Simulation summary

Task: estimate the r2SCAN result for CaNi4As2 in R-3m, #166.
Answer: formation enthalpy -0.51 eV per atom